DFT results

formula	case	functional	remark	result
aqueous equilibrium [Cd(SO4)(H2O)5] + SO4²⁻ ⇌ [Cd(SO4)2(H2O)4]²⁻ + H2O	ligand, in any protonation state: sulfate	ωB97M-V/SMD//B3LYP-D4 with no outer waters	this method missed its lab check; the method's mean absolute error on like measurements is 9.3 log units	log10 of the stability constant at 25 °C 6.5; standard Gibbs energy of reaction (ΔrG°) at 25 °C -37.0 kJ/mol
reaction [Mn(H2O)6]³⁺ + C3H2O4²⁻ ⇌ [Mn(C3H2O4)(H2O)4]⁺ + 2 H2O in aqueous solution	ligand, in any protonation state: malonate	LC-ωPBE-D3(BJ)/SMD//B3LYP-D4 with no outer waters	the same calculation in ωB97M-V/SMD missed its lab check; the method's mean absolute error on like measurements is 10.4 log units	log10 of the stability constant at 25 °C 34.1